Crystal	Space group	Method	Result
K3WOS4H	Pmn21	r2SCAN+rVV10	C11 39.7 GPa; C12 12.6 GPa; C13 13.4 GPa; C22 40.3 GPa; C23 12.5 GPa; C33 37.4 GPa
AlMnIr2	P4/mmm	r2SCAN meta-GGA	C11 344 GPa; C12 159 GPa; C13 192 GPa; C33 305 GPa; C44 153 GPa; C66 148 GPa
C2H3CdCl2N3S	P21/c	r2SCAN+rVV10	C46 -1.1 GPa
C10H14CdN4O4	P-1	r2SCAN+rVV10	C45 0.6 GPa; C46 -1.2 GPa; C56 2.7 GPa
Eu5SiO4Cl6	C2/c	r2SCAN meta-GGA	C46 -6.3 GPa
La3Ir2Ga4	C2/m	r2SCAN meta-GGA	C46 -0.6 GPa
SrLaGaGe	Amm2	r2SCAN meta-GGA	C44 26.7 GPa; C55 25.4 GPa; C66 50.6 GPa
NiP2O6	C2/c	r2SCAN+U	C11 105 GPa; C12 41.3 GPa; C13 46.7 GPa; C22 158 GPa; C23 71.8 GPa; C33 127 GPa
Ir2Mn2Ca3O12	P1	r2SCAN+U	C11 219 GPa; C12 98.2 GPa; C13 93.9 GPa; C22 232 GPa; C23 92.0 GPa; C33 240 GPa
Ru2Sr3O9	P-1	r2SCAN meta-GGA	C44 26.3 GPa; C55 37.0 GPa; C66 27.2 GPa; C14 -5.1 GPa; C15 6.3 GPa; C16 -13.6 GPa
Al2Pt2PdLa	P-3m1	r2SCAN meta-GGA	C11 209 GPa; C12 98.9 GPa; C13 92.4 GPa; C33 149 GPa; C44 32.8 GPa; C14 6.8 GPa
Al3Ca6Si8N18	P1	r2SCAN meta-GGA	C44 73.5 GPa; C55 96.9 GPa; C66 131 GPa; C14 -0.2 GPa; C15 -2.2 GPa; C16 3.3 GPa
C15H8Br2N2	P-1	r2SCAN+rVV10	C11 15.8 GPa; C12 5.9 GPa; C13 7.7 GPa; C22 12.4 GPa; C23 9.0 GPa; C33 20.9 GPa
WTiP	P-62m	r2SCAN meta-GGA	C11 403 GPa; C12 183 GPa; C13 147 GPa; C33 358 GPa; C44 140 GPa
Ba3MnHf2O9	P-3m1	r2SCAN+U	C11 320 GPa; C12 95.9 GPa; C13 95.9 GPa; C33 316 GPa; C44 114 GPa; C14 -2.8 GPa
Mg2VO7P	Cm	r2SCAN meta-GGA	C46 1.8 GPa
Ir3RuY4	P4/mmm	r2SCAN meta-GGA	C11 181 GPa; C12 124 GPa; C13 99.9 GPa; C33 207 GPa; C44 55.5 GPa; C66 56.4 GPa
Al6Cu6Mg	Immm	r2SCAN meta-GGA	C11 203 GPa; C12 59.6 GPa; C13 83.9 GPa; C22 248 GPa; C23 66.3 GPa; C33 210 GPa
Ba2Sr3Pd	Immm	r2SCAN meta-GGA	C44 10.0 GPa; C55 5.0 GPa; C66 11.2 GPa
Ti3Zn2O8	R-3m	r2SCAN meta-GGA	C11 345 GPa; C12 122 GPa; C13 89.7 GPa; C33 190 GPa; C44 29.9 GPa; C14 17.5 GPa
ordered Rb1.5Na0.5WO4	P-3m1	r2SCAN meta-GGA	C11 51.3 GPa; C12 19.6 GPa; C13 9.8 GPa; C33 85.5 GPa; C44 11.5 GPa; C14 1.4 GPa
PdNb2Te6	C2/m	r2SCAN+rVV10	C11 40.6 GPa; C12 13.0 GPa; C13 18.1 GPa; C22 88.5 GPa; C23 21.0 GPa; C33 94.4 GPa
MnNbZr	Imma	r2SCAN meta-GGA	C44 63.9 GPa; C55 46.1 GPa; C66 60.3 GPa
C15H14O3	Pc	r2SCAN+rVV10	C44 3.1 GPa; C55 15.1 GPa; C66 1.8 GPa; C15 14.6 GPa; C25 -0.7 GPa; C35 2.8 GPa
C24H20N2O10Pb2	P-1	r2SCAN+rVV10	C45 -1.3 GPa; C46 -1.4 GPa; C56 2.2 GPa
AgYS2	Pnma	r2SCAN meta-GGA	C11 123 GPa; C12 46.0 GPa; C13 61.6 GPa; C22 161 GPa; C23 46.1 GPa; C33 113 GPa
In2Y6ON	Fm-3m	r2SCAN meta-GGA	C11 173 GPa; C12 47.4 GPa; C44 62.7 GPa
C23H32N4	P1	r2SCAN+rVV10	C44 8.3 GPa; C55 5.9 GPa; C66 6.0 GPa; C14 1.7 GPa; C15 -2.9 GPa; C16 -0.6 GPa
Pd2Sc	Pnma	r2SCAN meta-GGA	C11 228 GPa; C12 117 GPa; C13 86.7 GPa; C22 182 GPa; C23 129 GPa; C33 208 GPa
BaSiF6	Fm-3m	r2SCAN meta-GGA	C11 122 GPa; C12 11.6 GPa; C44 5.1 GPa
Co2La	R3m	r2SCAN meta-GGA	C11 136 GPa; C12 80.2 GPa; C13 39.6 GPa; C33 117 GPa; C44 27.6 GPa; C14 6.2 GPa
SiS2	P21/c	r2SCAN+rVV10	C46 2.0 GPa